DFT results

When RbK₂P (Fm-3m) is calculated with hybrid DFT (HSE06), the volume is 32 Å³/atom.